At the DFT-LDA level, rock salt aluminium antimonide shows a density of states N(E) averaged over approximately EF ± 0.4 eV of 0.487 states/eV per atom and a maximum zone-centre vibrational frequency of the computational cell of 210.5 cm-1.

At the PET-OMat-S (machine-learned potential) level, tantalum zirconium tungsten carbide (TaZr2W3C3) in P3m1 shows an elastic tensor component C44 of 67.72 GPa, an isotropic Poisson ratio (VRH) of 0.315, a polycrystalline P-wave velocity of 5.239 km s⁻¹, a vt (polycrystal) of 2.725 km s⁻¹ and an elastic Debye temperature θD of 375.9 K.

At the HSE12s level, MgYAu2Cd2 in P-3m1 shows a density of states N(E) averaged over approximately EF ± 0.2 eV of 0.416 states/eV per atom.

At the HSE03 level, GeSi3Ti4Y4 in I4mm shows a calculated Eg of 0.00 eV.

At the PET-OMat-S (machine-learned potential) level, the Mo-Co compound MoCo2 in Immm shows a lowest q = 0 optical phonon frequency ν_opt (minus sign if imaginary) of 135.8 cm-1.

At the GGA-PBEsol level, CaO6SiTe in P312 shows a static relative permittivity of 9.6.

At the SevenNet-0 (machine-learned potential) level, Ba2SrAu3O6 in C2/m shows a vt (polycrystal) of 1.257 km s⁻¹ and an elastic Debye temperature θD of 149.4 K.

According to HSE, the Hf-Ti-Zn compound HfTiZn2 in P4mm has a lowest q = 0 optical phonon frequency ν_opt (minus sign if imaginary) of 110.1 cm-1.

According to GGA-PBEsol, yttrium lutetium tungsten oxide (Y4Lu2WO12) in P-1 has a Voigt–Reuss–Hill shear modulus of 71.56 GPa, a modulus of elasticity (Hill average) of 186.0 GPa, a maximum zone-centre vibrational frequency of the computational cell of 785.7 cm-1, an energy relative to the composition-weighted average of Y6WO12 and Lu6WO12 in their R-3 forms of 0.121 meV atom⁻¹, an isotropic Poisson ratio (VRH) of 0.300 and a polycrystalline P-wave velocity of 5.883 km s⁻¹.

At the r²SCAN level, the Ti-Fe-In compound Ti3Fe2In in P4/mmm shows a volume per atom of 14.9 Å^3/atom.

At the r²SCAN level, CdMgSSe in I41md shows a volume per atom of 20.5 Å^3/atom.

According to r²SCAN, As5PTa6 in P-62m has a density of states N(E) averaged over approximately EF ± 0.4 eV of 0.162 states/eV per atom.